DFT results

Within ωB97M-V//r2SCAN+rVV10, the etch step (*O)SiF3 + HF(g) → *OH + SiF4(g) (HF breaking the last Si-O back bond; once the site has reacted with 1 HF) on α-quartz SiO2(0001) with a geminal silanol density of 9.7 × 10^14 OH/cm² (1.44 nm² surface cell) (remark: r2SCAN+rVV10 missed its lab check on barriers; a higher saddle may lie on the way) is found to have an activation barrier (from the adsorbed state) of 1.52 eV, a transition-state energy (relative to the separated reactants) of 1.06 eV and a reverse barrier (from the adsorbed products) of 1.57 eV.

The reaction SiHCl3(g) → SiHCl2* + Cl* (dissociative adsorption) at two neighbouring top atoms (bare C and bare C) on otherwise H-covered 4H-SiC(000-1) (0.98 nm² cell) was studied in rev-vdW-DF2//r2SCAN+rVV10 (remark: r2SCAN+rVV10 missed its lab check on barriers; a spin crossing wasn't calculated; its electronic state is in doubt), where its activation barrier (from the adsorbed state) equals 0.38 eV, its transition-state energy (relative to the separated reactants) equals 0.00 eV, its reverse barrier equals 2.92 eV and its overall barrier (largest rise from any state to a later one) equals 0.38 eV.

Within rev-vdW-DF2//r2SCAN+rVV10, the etch step (*Ge)GeF3 + HF(g) → *GeH + GeF4(g) (HF breaking the last Ge-Ge back bond; once the site has reacted with 2 HF) on Ge(100)(2×1) with two H atoms per dimer (one on each Ge) (1.28 nm² surface cell) (remark: r2SCAN+rVV10 missed its lab check on barriers; a lower path may exist) is found to have an activation barrier (from the adsorbed state) of 2.01 eV and a transition-state energy (relative to the separated reactants) of 1.62 eV.

The reaction O-H* + SiMe3(NMe2) → O-SiMe3* + HNMe2 (first ligand exchange) on hydroxylated h-La2O3(0001) with 10.0 OH/nm² (1.20 nm² surface cell) was studied in ωB97M-V//r2SCAN+rVV10 (remark: r2SCAN+rVV10 missed its lab check on barriers; a higher saddle may lie on the way), where its activation barrier (from the adsorbed state) equals 1.09 eV, its transition-state energy (relative to the separated reactants) equals 0.30 eV, its reverse barrier (from the adsorbed products) equals 2.07 eV and its overall barrier (largest rise from any state to a later one, desorption included) equals 1.09 eV.

Within rev-vdW-DF2//r2SCAN+rVV10, the reaction Cl* + H* → HCl(g) (recombinative desorption) at two neighbouring rebonded atoms at a step's foot (Si-Cl and Si-H) on otherwise Cl-terminated Si(001)-(2×1) with rebonded SB steps (4.73 nm² surface cell) (remark: r2SCAN+rVV10 missed its lab check on barriers; the saddle may be that of another motion) is found to have an activation barrier of 2.67 eV, a reverse barrier (from the adsorbed products) of 0.07 eV and an overall barrier (largest rise from any state to a later one, desorption included) of 3.08 eV.

Within r2SCAN+rVV10, the reaction HfCp(NMe2)3 → C11H22HfN3* + H* (by C-H scission; HfCp(NMe2)3 = (cyclopentadienyl)tris(dimethylamido)hafnium) at a full inhibitor layer of aniline (bound by aniline → C6H6N* + ½ H2; 2.0 per nm²) on W (110), bare (1.48 nm² supercell) (remark: not checked against measurements; its electronic state is in doubt) is found to have an activation barrier (from the adsorbed state) of 0.62 eV.

The reaction C4H7O* → C3H7* + CO* at a full inhibitor layer of butanal (bound by butanal → C4H7O* + H*; 3.8 per nm²) on bare C54-TiSi2(001) (1.57 nm² cell) was studied in r2SCAN+rVV10 (remark: this method missed its lab check on layers' densities and losses; the slab has a lower form), where its activation barrier equals 1.55 eV.

Within HSE06-D3(BJ)//r2SCAN+rVV10, the reaction O-MoCl4* + H2O → O-MoCl3(OH)* + HCl (co-reactant's ligand exchange; following O-H* + MoCl5 → O-MoCl4* + HCl; the grafted Mo is bonded to one O of the surface) on α-phase Al2O3(0001) surface after hydroxylation, with an areal density of bridging OH of 15.3 nm⁻² (1.37 nm² surface cell) (remark: r2SCAN+rVV10 missed its lab check on barriers) is found to have an activation barrier (from the adsorbed state) of 0.89 eV, a transition-state energy (relative to the separated reactants) of 0.19 eV, a reverse barrier (from the adsorbed products) of 0.42 eV and an overall barrier (largest rise from any state to a later one, desorption included) of 1.05 eV.

Within rev-vdW-DF2//r2SCAN+rVV10, the reaction [C4H8O]* + Mo(PhEt)2 → [C4H8O]Mo(PhEt)* + PhEt (Mo(PhEt)2 = bis(ethylbenzene)molybdenum) at a full inhibitor layer of butanal (bound by butanal → C4H8O*; 0.9 per nm²) on a-Si3N4 surface bearing 4.3 NH2 groups and 4.3 NH groups per nm² (1.16 nm² supercell) (remark: not checked against measurements; crowded by its periodic images; from a constrained structure, not a true saddle; its edge-sharing tetrahedra may be unusually reactive; one patch of a glass that a learned potential made; the slab has a lower form) is found to have an activation barrier (from the adsorbed state) of 2.11 eV.

Within optB88-vdW//r2SCAN+rVV10, the reaction O-H* + hexyne → O-(hexyne·H)* (hexyne = 3-hexyne) on amorphous HfO2 with 6.7 OH per nm² (1.19 nm² cell) (remark: r2SCAN+rVV10 missed its lab check on barriers; a lower path may exist; one patch of a glass that a learned potential made) is found to have an activation barrier (from the adsorbed state) of 1.70 eV and a transition-state energy (relative to the separated reactants) of 0.69 eV.

Within RPBE//r2SCAN+rVV10, the reaction O-H* + Mo(MeCp)(CO)2(NO) → O-Mo(CO)2(NO)* + MeCpH (Mo(MeCp)(CO)2(NO) = dicarbonyl(methylcyclopentadienyl)(nitrosyl)molybdenum) on O-covered TiN(111) (1 ML O in the sites the next N layer would occupy), 1/3 of the O carrying H (0.93 nm² supercell) (remark: r2SCAN+rVV10 missed its lab check on barriers; the path was followed in a higher electronic state) is found to have an activation barrier (from the adsorbed state) of 2.18 eV and a transition-state energy (relative to the separated reactants) of 2.29 eV.

The reaction MoO2Cl2 → MoO2Cl* + Cl* at a full inhibitor layer of butanal (bound by butanal → C4H7O* + ½ H2; 5.9 per nm²) on Mo (110), bare (1.54 nm² supercell) was studied in r2SCAN+rVV10 (remark: not checked against measurements; from a constrained structure, not a true saddle; the adsorbed precursor is ionized, so this holds only at about one per cell; the inhibitors move aside, over an unknown barrier), where its activation barrier (from the adsorbed state) equals 1.66 eV.

The reaction SiH2* → Si* + H2(g) (elimination from an adsorbed fragment; the group's H leaves with one of its own H atoms) bridging the two atoms of one dimer (Ge and Ge) on germanium monolayer on silicon (001)-(2×1), hydrogen-passivated away from the reaction site (2.36 nm² surface cell) was studied in ωB97M-V//r2SCAN+rVV10 with a CCSD(T) cluster correction (remark: not checked against measurements; a higher saddle may lie on the way), where its activation barrier equals 1.92 eV and its reverse barrier (from the adsorbed products) equals 0.37 eV.

Within HSE06-D3(BJ)//r2SCAN+rVV10, the reaction SiH3CH3(g) → SiH2CH3* + H* (dissociative adsorption; SiH2CH3 goes to the Sn atom and H to the Ge atom) at neighbouring atoms of two dimers in one row (bare Ge and bare Sn) on clean (001) surface of germanium with 2×1 periodicity (2.56 nm² surface cell) (remark: r2SCAN+rVV10 missed its lab check on barriers) is found to have an activation barrier (from the adsorbed state) of 0.93 eV, a transition-state energy (relative to the separated reactants) of 0.30 eV, a reverse barrier of 1.41 eV and an overall barrier (largest rise from any state to a later one) of 0.93 eV.

The reaction Si-Si + H2 → Si-H + H-Si of one molecule with one Si-Si bond in hydrogenated amorphous silicon, with 10% H (modelled as H12Si108) (at one 2.37 Å bond picked for a low transition state, with the attacked Si bonded to 4 Si, and the leaving Si to 4 Si at angles of 84°, 121° and 131° to the bond) was studied in r2SCAN+rVV10 (remark: barely checked against measurements; a learned potential made the glass; other bonds change too; probably about 0.2 eV too low, to judge by coupled cluster on molecules; the highest of 2 saddles; a higher saddle may lie on the way), where its activation barrier (from the molecule's lowest state beside the bond) equals 0.84 eV.

Within rev-vdW-DF2//r2SCAN+rVV10, the etch step CH3Cl(g) → CH3 (on 1 O) + Cl (on 1 Zr) (CH3Cl breaking its C-Cl bond) on pristine monoclinic ZrO2(-111) (1.33 nm² surface cell) (remark: not checked against measurements) is found to have an activation barrier (from the adsorbed state) of 1.36 eV, a transition-state energy (relative to the separated reactants) of 0.71 eV, a reverse barrier of 1.99 eV and an overall barrier (largest rise from any state to a later one) of 1.36 eV.